When Cu4La11Si6 (C2/m) is calculated with r2SCAN meta-GGA, the elastic tensor component C11 is 91.1 GPa, the elastic tensor component C12 is 40.4 GPa, the elastic tensor component C13 is 37.4 GPa, the elastic tensor component C22 is 102 GPa, the elastic tensor component C23 is 43.0 GPa and the elastic tensor component C33 is 85.8 GPa.
We ran r²SCAN+rVV10 on LiOH·H2O (C2/m) and found that its elastic tensor component C11 is 55.3 GPa, its elastic tensor component C12 is 32.9 GPa, its elastic tensor component C13 is 24.6 GPa, its elastic tensor component C22 is 78.7 GPa, its elastic tensor component C23 is 33.6 GPa and its elastic tensor component C33 is 56.8 GPa.
When Zr4AgZn (P4/mmm) is calculated with r2SCAN meta-GGA, the elastic tensor component C11 is 158 GPa, the elastic tensor component C12 is 64.9 GPa, the elastic tensor component C13 is 92.6 GPa, the elastic tensor component C33 is 128 GPa, the elastic tensor component C44 is 68.4 GPa and the elastic tensor component C66 is 39.4 GPa.
We ran r2SCAN meta-GGA on Cu4Zn3 (I4/mmm) (remark: elastically unstable) and found that its elastic tensor component C11 is 134 GPa, its elastic tensor component C12 is 139 GPa, its elastic tensor component C13 is 128 GPa, its elastic tensor component C33 is 145 GPa, its elastic tensor component C44 is 90.5 GPa and its elastic tensor component C66 is 103 GPa.
We ran r2SCAN meta-GGA on AuNb3Ta4 (Pmmm) and found that its elastic tensor component C11 is 273 GPa, its elastic tensor component C12 is 159 GPa, its elastic tensor component C13 is 158 GPa, its elastic tensor component C22 is 268 GPa, its elastic tensor component C23 is 146 GPa and its elastic tensor component C33 is 309 GPa.
When C5Hf4Zr (I4/m) is calculated with r2SCAN meta-GGA, the elastic tensor component C11 is 504 GPa, the elastic tensor component C12 is 115 GPa, the elastic tensor component C13 is 110 GPa, the elastic tensor component C33 is 509 GPa, the elastic tensor component C44 is 182 GPa and the elastic tensor component C66 is 189 GPa.
When InNSc2 (Cmcm) is calculated with r2SCAN meta-GGA, the elastic tensor component C11 is 234 GPa, the elastic tensor component C12 is 43.2 GPa, the elastic tensor component C13 is 55.8 GPa, the elastic tensor component C22 is 171 GPa, the elastic tensor component C23 is 66.0 GPa and the elastic tensor component C33 is 237 GPa.
We ran r2SCAN meta-GGA on CaYRhPt (P4mm) and found that its elastic tensor component C11 is 150 GPa, its elastic tensor component C12 is 50.9 GPa, its elastic tensor component C13 is 72.4 GPa, its elastic tensor component C33 is 106 GPa, its elastic tensor component C44 is 35.3 GPa and its elastic tensor component C66 is 37.0 GPa.
When BiNa3O4 (P2/c) is calculated with r2SCAN meta-GGA, the elastic tensor component C46 is -9.3 GPa.
We ran r2SCAN meta-GGA on BaRh2In5 (Immm) and found that its elastic tensor component C44 is 25.1 GPa, its elastic tensor component C55 is 27.8 GPa and its elastic tensor component C66 is 40.8 GPa.
We ran r2SCAN meta-GGA on Sr3Pd7Sn2 (R-3m) and found that its elastic tensor component C11 is 123 GPa, its elastic tensor component C12 is 62.5 GPa, its elastic tensor component C13 is 63.6 GPa, its elastic tensor component C33 is 164 GPa, its elastic tensor component C44 is 32.1 GPa and its elastic tensor component C14 is 8.1 GPa.
We ran r2SCAN meta-GGA on SrAg2F4 (C2/m) and found that its elastic tensor component C11 is 13.4 GPa, its elastic tensor component C12 is 10.7 GPa, its elastic tensor component C13 is 16.0 GPa, its elastic tensor component C22 is 63.2 GPa, its elastic tensor component C23 is 33.5 GPa and its elastic tensor component C33 is 48.0 GPa.
We ran r2SCAN meta-GGA on LiIrAl2 (Fm-3m) and found that its elastic tensor component C11 is 189 GPa, its elastic tensor component C12 is 127 GPa and its elastic tensor component C44 is 115 GPa.
We ran r2SCAN meta-GGA on Ni4PdCu (C2/m) and found that its elastic tensor component C44 is 114 GPa, its elastic tensor component C55 is 69.4 GPa, its elastic tensor component C66 is 104 GPa, its elastic tensor component C15 is 24.3 GPa, its elastic tensor component C25 is 1.0 GPa and its elastic tensor component C35 is -30.5 GPa.
When AgAu3La4 (Pm) is calculated with r2SCAN meta-GGA, the elastic tensor component C44 is 22.8 GPa, the elastic tensor component C55 is 12.2 GPa, the elastic tensor component C66 is 24.0 GPa, the elastic tensor component C15 is -0.1 GPa, the elastic tensor component C25 is 0.4 GPa and the elastic tensor component C35 is -0.6 GPa.
We ran r²SCAN+rVV10 on BaHgSe2 (Pmc2_1) and found that its elastic tensor component C44 is 23.9 GPa, its elastic tensor component C55 is 14.5 GPa and its elastic tensor component C66 is 17.6 GPa.